First-principles data

formula, symmetry, case, method, result
GeInGa3Te7, P3m1, -, DFT-LDA, density of states N(E) averaged over approximately EF ± 0.4 eV 0.413 states/eV per atom
W2CdMgO8, P2, -, DFT (PBEsol), formation enthalpy -2.2 eV atom⁻¹
Sr3SSe2, P-6m2, in the unit cell of Ca3SSe2, DFT (PBE), mean NN distance 2.934 Å; mean distance d_avg of the 6 nearest atoms from the Sr site 2.952 Å
NiFe2B3, Cmcm, "(001) biaxial strain, ε = -4.5%", DFT-LDA, density of states N(E) averaged over approximately EF ± 0.4 eV 0.536 states/eV per atom; maximum site-projected spin moment 0.000 Bohr magnetons